{"compound": "K2SCl4Br2 (101)", "space_group": "I4/m", "system": "film thickness 11.3 Å", "method": "PBEsol+D3(BJ)", "ionization potential [eV]": 6.28}
{"compound": "ScSiSe3", "space_group": "R-3", "system": "two-dimensional structure, 2-layer slab", "method": "DFT-r2SCAN", "ionization potential [eV]": 6.44}
{"compound": "AlPSiS", "system": "two-dimensional structure", "method": "DFT-HSE06", "remark": "doubtful", "ionization potential [eV]": 6.80}
{"compound": "La2I5 (110)", "space_group": "P2_1/m", "system": "film thickness 7.7 Å", "method": "DFT-HSE06", "remark": "doubtful: this k-mesh is coarse for a metal", "ionization potential [eV]": 4.65}